compound  case  functional  remark  harmonic wavenumber [cm-1]
low-cristobalite SiO2(101) (single-silanol coverage: 4.9 nm⁻²)  band of the O-H stretch of weakly hydrogen-bonded OH bonded to Hf and Si (one mode per cell) at the reacting site after the step B-O-H* + HfCl4 → B-O-HfCl3* + HCl (earlier: BCl3 binds at O-H and loses Cl as HCl, then H2O replaces the grafted group's Cl with OH, releasing HCl (twice)), cell covering 1.6 square nanometres  PBEsol  such values missed their lab check in r2SCAN+rVV10; the product may have lower forms  3392